Simulation summary

ordered PbS<sub>0.5</sub>Se<sub>0.5</sub>(11-20) surface (R-3m), 4.3 Å film by GGA-PBE -> EA 3.13 eV